Calculated properties

- IrSi [Pnma, orthorhombic], Pt_{Ir}, chemical-potential range limited by precipitation of the pure elements or by vacancies forming spontaneously, without other compounds as competing phases: optB86b-vdW on r2SCAN geometries (remark: not checked against measurements) solution energy of Pt under Ir-rich conditions, relative to bulk Pt -0.31 eV, solution energy of Pt under Si-rich conditions, relative to bulk Pt -1.61 eV
- TiSi [Pnma, orthorhombic], Os_{Ti}: PBEsol on r2SCAN geometries (remark: not checked against measurements) heat of solution of osmium (references: bulk Os and bulk Ti) 2.12 eV
- Ni₂Si [Pnma, orthorhombic], Fe_{Ni}, lowest-energy inequivalent site, rich limits bounded by the elemental phases or spontaneous vacancy formation, competing compounds not considered: PBEsol on r2SCAN geometries (remark: not checked against measurements) solution energy of Fe under Ni-rich conditions, relative to bulk Fe 0.42 eV, solution energy of Fe under Si-rich conditions, relative to bulk Fe -0.51 eV
- RhSi [Pnma, orthorhombic], Ag_{Si}: RPBE on r2SCAN geometries (remark: not checked against measurements) heat of solution of silver (references: bulk Ag and bulk Si) 3.28 eV
- AlSc [Pm-3m, cubic], Ni_{Sc}, chemical-potential range limited by precipitation of the pure elements or by vacancies forming spontaneously, without other compounds as competing phases: optB86b-vdW on r2SCAN geometries (remark: not checked against measurements; may not be converged with the cell's size) solution energy of Ni under Sc-rich conditions, relative to bulk Ni 0.34 eV, solution energy of Ni under Al-rich conditions, relative to bulk Ni -0.61 eV
- WN [Pm-3m, cubic], Pdᵢ: optB86b-vdW on r2SCAN geometries (remark: not checked against measurements; it pushes an atom of W off its site) heat of solution of Pd from bulk palladium 3.57 eV
- interstitially incorporated Rh in amorphous ZrSiO₄, in charge state +3, EF = (E_VBM + E_CBM)/2, averaged over the most favourable site per cell: DD-PBE0 on r2SCAN geometries (remark: not checked against measurements; a learned potential made the glass) E_sol (ref. free Rh atom) -2.07 eV
- MoSi₂ [I4/mmm, tetragonal], Ir_{Si}: optB86b-vdW on r2SCAN geometries (remark: not checked against measurements; may not be converged with the cell's size) heat of solution of iridium (references: bulk Ir and bulk Si) 2.92 eV